{"compound": "orthorhombic Sr2BN2F", "space_group": "Pnma, No. 62", "method": "r²SCAN", "elastic shear modulus [GPa]": 22, "Young's modulus [GPa]": 61}
{"compound": "monoclinic ordered SnTe0.25Se0.75", "space_group": "Pm, No. 6", "method": "r2SCAN+rVV10", "elastic shear modulus [GPa]": 19, "Young's modulus [GPa]": 47}
{"compound": "TaFeSi2", "space_group": "Immm", "method": "r²SCAN", "elastic shear modulus [GPa]": 132, "Young's modulus [GPa]": 327}
{"compound": "benitoite-type MgKP3O9", "method": "r²SCAN", "elastic shear modulus [GPa]": 40, "Young's modulus [GPa]": 99}
{"compound": "cubic Hf7Se", "space_group": "Fm-3m, No. 225", "method": "r²SCAN", "elastic shear modulus [GPa]": 46, "Young's modulus [GPa]": 121}
{"compound": "antiperovskite Sc3InB", "space_group": "Pm-3m", "method": "r²SCAN", "elastic shear modulus [GPa]": 61, "Young's modulus [GPa]": 147}
{"compound": "orthorhombic InZr4Ge7", "space_group": "Pmm2, No. 25", "method": "r²SCAN", "elastic shear modulus [GPa]": 69, "Young's modulus [GPa]": 169}
{"compound": "rhombohedral LuGaB2O6", "space_group": "R-3, No. 148", "method": "r²SCAN", "elastic shear modulus [GPa]": 87, "Young's modulus [GPa]": 227}